Calculated properties

formula & symmetry & method & static index of refraction (electronic only) & optical permittivity ε_opt & real part of the complex refractive index at 589 nm & birefringence Δn at long wavelengths & birefringence Δn at 589 nm & reciprocal dispersive power \\
\hline
monoclinic AuC3NH5Cl & P2_1/m & r²SCAN+rVV10 shifted to the HSE06 gap & 1.85 & 3.42 & 1.90 & 0.372 & 0.402 & 25 \\